Simulation summary

6H-BaFeO3 (P6_3/mmc, #194)
functional: r²SCAN
formation energy per atom: -2.2 eV/atom

TbAgGa2 (112) surface (Cmcm, #63)
functional: r²SCAN
vacuum work function: 3.9 eV